{"compound": "Zr3PdAu5Al3", "space_group": "Imm2", "method": "r2SCAN", "remark": "doubtful: the cell and its end members may not have kept one structure", "formation energy referenced to the Fm-3m phases of ZrAu2Al and ZrPd2Al [meV atom⁻¹]": -13.21}